Computed values

KNaFeO(PO4) (Pbcn, #60) by r²SCAN → formation energy -2.2 eV per atom
AcAgAs2 (P4/nmm) by r²SCAN → formation energy -0.9 eV per atom
CsAuCl2 (R-3m, #166) by r²SCAN+rVV10 → formation energy -1.3 eV per atom
NbSbO (P4/nmm, #129) by r²SCAN → formation energy -1.2 eV per atom